Simulation summary

[HSEsol] beta-Ag2Se: ΔH_f = -0.15 eV atom⁻¹; vs expt.: formation enthalpy -38 kJ/mol (298 K)